Calculated properties

Q: What does the RPA on the bulk modulus (on r2SCAN's orbitals) give for CsCl-type ScMg?
A: The RPA bulk modulus is 52.6 GPa.